DFT-r2SCAN gives IrCaP (Pmc2_1) an intraband plasma frequency of 3.04 eV, a Fermi-surface rms average of vF of 3.83 ×10⁵ m/s, a ρλ of 21.6 ×10⁻¹⁶ Ω m², a smallest principal plasma frequency of 1.80 eV, a largest principal value of ωp of 3.87 eV and a figure of merit ρλ along the optimal transport axis of 14.9 ×10⁻¹⁶ Ω m².

DFT-HSE06 predicts that Rb2UI4F2 (C2/m) has a calculated smallest direct band-gap energy Eg,dir of 3.36 eV.

r²SCAN+rVV10 predicts that Rb2HgBr (Cmcm) has an interband part of Im ε(ω) at a photon energy of 0.5 eV of 1.3, an interband part of Im ε(ω) at a photon energy of 0.75 eV of 3.8, an interband part of Im ε(ω) at a photon energy of 1 eV of 2.6, an interband part of Im ε(ω) at a photon energy of 1.25 eV of 1.6, an interband part of Im ε(ω) at a photon energy of 1.5 eV of 1.1 and an interband part of Im ε(ω) at a photon energy of 2 eV of 2.7.

DFT-r2SCAN gives AlZn2Ag3 (Cmmm) a N_4d(EF) of Ag in states/(eV·Ag atom) of 0.033, a N_3d(EF) of Zn in states/(eV·Zn atom) of 0.004 and a N_3p(EF) of Al in states/(eV·Al atom) of 0.31.

r²SCAN+rVV10 gives CuAu-ordered In0.5Ga0.5Sb (P-4m2) an In 5s electron count per atom (filled states) of 1.1, a VBM-referenced center of mass of the occupied In 5s partial DOS of -6.07 eV, an In 5p electron count per atom (filled states) of 1.9, a Ga 4s electron count per atom (filled states) of 1.2, a VBM-referenced center of mass of the occupied Ga 4s partial DOS of -6.97 eV and a Ga 4p electron count per atom (filled states) of 2.0.

DFT-r2SCAN gives Ca2Pt4AlSi3 (P-4m2) a L* (CIELAB colour) of 82, an a* value of 0.00, a b* (CIELAB color) of 13 and a colour coordinate C* (CIELAB) of 13.

DFT-r2SCAN predicts that SnPO4 (P2_1/c) has a bulk modulus of 53 GPa.

r²SCAN+U+rVV10 shifted to the HSE06 gap predicts that CrSbI6 (C2) has a refractive index at 589 nm approximately along c* of 2.94, a b-axis refractive index at 589 nm of 3.11 and an index of refraction at 589 nm along a principal axis tilted 3° from a of 3.12.